DFT results

Formula & Symmetry & Case & Method & Remark & Result \\
\hline
Ta-Nb-V compound Ta2NbV2 & Amm2, #38 & - & DFT (r2SCAN) & - & atomic volume 16 Å³/atom \\
In-Ga-Bi compound InGa5Bi6 & P3m1, #156 & external pressure of 2 GPa & r2SCAN+rVV10 & - & computed electronic band gap 0.0 eV \\
Ba4Hf3O10 (barium hafnium oxide) & I4/mmm, #139 & +2.25% [100]/[001] shear strain & DFT (PBEsol) & - & min. optical phonon freq. at Γ (imag. as negative) 50.07 1/cm \\
CrGaV2O8 (chromium gallium vanadium oxide) & C2/m, #12 & - & DFT (r2SCAN) & - & atomic volume 11 Å³/atom \\
VMoP2 (vanadium molybdenum phosphide) & Pmm2, #25 & m/n superlattice, m = 1, n = 1 & DFT (r2SCAN) & - & intrinsic resistivity at 300 K 20 micro-ohm cm \\
Mg-Ti-Rh compound MgTi2Rh3 & P4/mmm, #123 & - & optB88-vdW & - & atomic volume 15 Å³/atom \\
SnGeSi4 & I-4m2 & - & DFT (LDA) & - & computed electronic band gap 0.2 eV \\
Ca2 Cl2 F1 H1 & P-4m2, #115 & - & SevenNet-l3i5+D3(BJ) (machine-learned potential) & - & elastic modulus C44 30.90 GPa; VRH Poisson's ratio 0.277; longitudinal sound velocity vl (polycrystalline) 5.566 km s⁻¹; transverse elastic wave velocity in the polycrystal 3.093 km s⁻¹; θD from the mean sound velocity 400.9 K \\
NiB2 (nickel boride) & P6_3/mmc, #194 & - & DFT (PBEsol) & - & DOS near EF (about ±0.2 eV) 0.430 states/eV per atom \\
ZnLaNi2As2 (zinc lanthanum nickel arsenide) & P-3m1, #164 & lattice fixed to that of MgLaNi2As2 & MS0 & - & DOS near EF (about ±0.2 eV) 0.581 states/eV per atom \\
Sc-Ti-Au compound ScTiAu2 & P4/mmm, #123 & - & DFT (LDA) & - & total magnetic moment per atom 0.2 μ_B/atom \\
LiCdCl3 (lithium cadmium chloride) & Pm-3m, #221 & - & hybrid DFT (HSE06) & - & computed electronic band gap 3.3 eV \\
Ca-La-Rh-Pt compound CaLaRhPt & Amm2, #38 & - & DFT (r2SCAN) & - & incompressibility 76 GPa \\
Ge6 S2 Se1 Te3 & C2/m, #12 & - & HISS+SOC & - & computed lowest direct band-gap energy E_dir 0.569 eV \\
Cd1 Se4 Te1 Zn4 & Cm, #8 & - & Stillinger-Weber (force field) & - & atomic volume 25 Å³/atom \\
Sr3CaH8 & I4/mmm & - & DFT (PBEsol) & - & shear modulus (VRH average) 26.74 GPa; Young's modulus E in the Hill approximation 65.48 GPa; elastic modulus C11 76.93 GPa; elastic modulus C12 21.18 GPa; elastic modulus C13 21.00 GPa \\
LiSr2AgAs2 & P-6m2 & - & hybrid DFT (HSE06) & doubtful: it includes the strain energy of another functional's geometry & formation energy -1.0 eV per atom \\
Ru2Cu & R32 & - & hybrid DFT (HSE06) & - & atomic volume 13 Å³/atom \\
Bi3S3O2 & I4/mmm & - & HSE06+D3(BJ) & without LO-TO splitting & ω_max(Γ) 560 1/cm \\
Sc-Ti-Cu-Ga compound ScTiCuGa & P4mm, #99 & - & DFT (r2SCAN) & - & basal-plane ρλ 13.05 10⁻¹⁶ Ω m²; ρ0 × λ (∥ c) 26.70 10⁻¹⁶ Ω m² \\
rocksalt scandium monoselenide & Fm-3m, #225 & - & DFT (LDA) & - & DOS near EF (about ±0.2 eV) 0.569 states/eV per atom; avg. Fermi velocity vF 6.868 10⁵ m/s \\
In2AlGaTe4 (indium aluminum gallium telluride) & C2, #5 & - & DFT (PBEsol) & - & formation energy -0.2 eV per atom \\
Ag1 Cd1 Cu1 Si1 Te4 & I-4, #82 & - & CAM-B3LYP+SOC & without LO-TO splitting & ω_max(Γ) 366 1/cm \\
Ta-W-Mo compound Ta3W2Mo & P2/m, #10 & - & EAM (force field) & - & min. optical phonon freq. at Γ (imag. as negative) 79.32 1/cm \\